{"formula": "VFePdNi", "sg": "P2/m", "xc": "PBEsol", "V-site bond length averaged over the 12 nearest neighbours [angstrom]": 2.590}